Relaxed structures from a DFT study of these cases:
- perovskite BaZrO3 with 4 Ca for Ba in 8 formula units; one quasi-random cell, stress-free
- perovskite CaZrO3; stress-free

They can include metastable forms, forms that only their symmetry keeps from distorting, and reference structures, such as a clean host or a free molecule. Many lattices were held, and may come from another functional. Learned potentials proposed many of the starting structures, and made any amorphous part.

A crystal, started in the perovskite structure (BaCaZr2O6), relaxed in PBEsol with the lattice free:
{"group": "Pm", "cell": {"a": 8.195, "b": 8.181, "c": 8.205, "beta": 90.12}, "sites": [["Ba", "1a", 0.0074, 0, 0.4985], ["Ba", "1a", 0.9922, 0, 0.9996], ["Ba", "1b", 0.493, 0.5, 0.0023], ["Ba", "1b", 0.9868, 0.5, 0.0118], ["Ca", "1a", 0.499, 0, 0.5503], ["Ca", "1a", 0.5411, 0, 0.0016], ["Ca", "1b", 0.0524, 0.5, 0.4958], ["Ca", "1b", 0.5061, 0.5, 0.5006], ["O", "1a", 0.2019, 0, 0.7621], ["O", "1a", 0.2024, 0, 0.2312], ["O", "1a", 0.7733, 0, 0.7412], ["O", "1a", 0.7749, 0, 0.2458], ["O", "1b", 0.2854, 0.5, 0.2975], ["O", "1b", 0.2894, 0.5, 0.7017], ["O", "1b", 0.6856, 0.5, 0.7359], ["O", "1b", 0.6938, 0.5, 0.262], ["O", "2c", 0.2142, 0.2817, 0.9992], ["O", "2c", 0.2902, 0.2096, 0.5003], ["O", "2c", 0.494, 0.1963, 0.7905], ["O", "2c", 0.4954, 0.2125, 0.1934], ["O", "2c", 0.6745, 0.238, 0.5], ["O", "2c", 0.7706, 0.2528, 0.9975], ["O", "2c", 0.994, 0.2898, 0.2933], ["O", "2c", 0.9941, 0.292, 0.7027], ["Zr", "2c", 0.2521, 0.2482, 0.7513], ["Zr", "2c", 0.2579, 0.2441, 0.2525], ["Zr", "2c", 0.7415, 0.2503, 0.26], ["Zr", "2c", 0.746, 0.2541, 0.7435]]}

A crystal, started in the perovskite structure (BaCaZr2O6), relaxed in r2SCAN+rVV10 with the lattice free:
{"group": "Pm", "cell": {"a": 8.22, "b": 8.206, "c": 8.231, "beta": 90.09}, "sites": [["Ba", "1a", 0.0031, 0, 0.4984], ["Ba", "1a", 0.9934, 0, 0.9994], ["Ba", "1b", 0.4936, 0.5, 0.0017], ["Ba", "1b", 0.9888, 0.5, 0.01], ["Ca", "1a", 0.4981, 0, 0.5468], ["Ca", "1a", 0.5409, 0, 0.0016], ["Ca", "1b", 0.0489, 0.5, 0.4959], ["Ca", "1b", 0.5025, 0.5, 0.5001], ["O", "1a", 0.2036, 0, 0.2341], ["O", "1a", 0.2036, 0, 0.7591], ["O", "1a", 0.773, 0, 0.7475], ["O", "1a", 0.7736, 0, 0.2413], ["O", "1b", 0.2842, 0.5, 0.2949], ["O", "1b", 0.2884, 0.5, 0.7044], ["O", "1b", 0.6864, 0.5, 0.7315], ["O", "1b", 0.6932, 0.5, 0.2673], ["O", "2c", 0.215, 0.2785, 0.9991], ["O", "2c", 0.2926, 0.2136, 0.5001], ["O", "2c", 0.4942, 0.1976, 0.7903], ["O", "2c", 0.4953, 0.2121, 0.1952], ["O", "2c", 0.6783, 0.2322, 0.5001], ["O", "2c", 0.7695, 0.2567, 0.9978], ["O", "2c", 0.9938, 0.2889, 0.2934], ["O", "2c", 0.9941, 0.2915, 0.7035], ["Zr", "2c", 0.2524, 0.2479, 0.7507], ["Zr", "2c", 0.2576, 0.244, 0.2526], ["Zr", "2c", 0.7411, 0.2504, 0.2595], ["Zr", "2c", 0.7453, 0.2539, 0.7437]]}
